{"formula": "Ca2PbO4", "sg": "Pbam", "xc": "r2SCAN", "net magnetization [μB/atom]": 0.00}
{"formula": "ordered In0.75Ga0.25N", "sg": "No. 121", "xc": "r2SCAN", "D_calc [g/cm³]": 6.76, "formation energy ΔE_cp relative to the most competing phases [meV atom⁻¹]": 33, "cohesive energy [eV atom⁻¹]": 3.84}
{"formula": "ThZnAsN", "sg": "No. 166", "case": "(11-20)-oriented surface, against: TiO2", "xc": "r²SCAN+rVV10", "semilocal ionization energy [eV]": 3.88, "semi-local DFT electron affinity (EA) [eV]": 2.93}
{"formula": "MgScReN4", "sg": "P4122", "xc": "HSEsol", "E_form [eV atom⁻¹]": -0.83}
{"formula": "Fe15Co12Cu2Ga3", "sg": "No. 115", "xc": "r2SCAN", "modulus of elasticity in shear [GPa]": 96, "Young's modulus E [GPa]": 244}
{"formula": "KSnP", "sg": "No. 186", "xc": "r2SCAN", "bulk modulus K [GPa]": 32}
{"formula": "La2Au5Ge3", "sg": "No. 72", "xc": "r2SCAN", "modulus of elasticity in shear [GPa]": 28, "Young's modulus E [GPa]": 76}
{"formula": "MoGeSi", "sg": "P4/mmm", "xc": "r2SCAN", "E_form [eV atom⁻¹]": -0.26}